Co$_4$Al$_3$Si (No. 123) by MACE-MPA-0 (machine-learned potential) -> average volume per atom 11 Å3/atom
CoNi3Se2S2 (P-42m), 2 + 2 superlattice by DFT-PBEsol -> magnetization M 0.2 Bohr magnetons per atom